formula; space group; case; theory; remark; result
orthorhombic strontium zirconium trioxide; Pnma, #62; Hf replacing Sr (HfSr), substituted fraction x = 1/8; PBEsol; -; energy of substitution 3.67 eV
Pd6Cu2Ge; C2/m; -; r2SCAN+SOC; -; volume per atom 14.2 Å^3/atom
hexagonal molybdenum mononitride; P6_3/mmc, #194; -; HSEsol; -; density of states within about 0.4 eV of the Fermi energy 0.306 states/eV per atom
rhombohedral ordered Cd0.5Hg0.5O(11-20) surface; R-3m, #166; 7.0 Å thick; LDA; -; ionization potential 5.53 eV
hexagonal Ba4Ta2O9; P6_3/m, #176; -; HSE06; doubtful: it includes the strain energy of another functional's geometry; formation energy per atom -3.06 eV/atom
trigonal Hf3Zr2S8Te2; P-3m1, #164; neutral S on the Te site (STe), 45-atom supercell, referenced to the pure elements; optB88-vdW; doubtful: it includes the strain energy of another functional's geometry; E_form -1.41 eV
orthorhombic Hf5ZrC3N3; Amm2, #38; neutral Zr on the Hf site (ZrHf) (next to 4 C and 2 N), 24-atom supercell, referenced to the pure elements; PET-OMat-S (machine-learned potential); -; E_form 0.15 eV
Zr4AuGa; P4/mcc; neutral Zr-on-Au antisite, 24-atom cell, from the pure elements; r2SCAN; -; E_form 1.61 eV